First-principles data

compound & space group & case & functional & result \\
\hline
Ge3Mg2O12SnZn2 & No. 146 & - & MACE-MPA-0 (machine-learned potential) & single-crystal elastic constant C44 47.52 GPa; highest Γ-point phonon frequency of the simulation cell 650.7 cm-1; ΔH_mix relative to MgZnSn2O6 (R3) and MgZnGe2O6 (R3) 18.77 meV atom⁻¹; Poisson's ratio (Hill) 0.309; polycrystalline longitudinal sound velocity 6.653 km s⁻¹; isotropic aggregate V_S 3.495 km s⁻¹ \\
SnPbSTe & R3m & (11-20) surface, 6.6 Å film & r²SCAN & computed lowest direct bandgap 0.770 eV \\
Hf3ZrSe8 & C2/m & sheet, 2 layers & PBE+D3(BJ) & E_vac − E_VBM 5.45 eV \\
C2PbSi & No. 156 & neutral Pb on the Si site (site 1 of 2), 32 atoms/cell & PBE0@PBE & computed largest energy gap near the Fermi level 1.826 eV; computed highest occupied to lowest unoccupied eigenvalue gap 1.826 eV \\